PdNiSi2 (Pmn21), (010) surface, 5.4 Å film by r2SCAN → ⟨d$_{NN}$⟩ 2.326 Å, film thickness (nucleus to nucleus) 4.261 Å, shortest interatomic contact 2.268 Å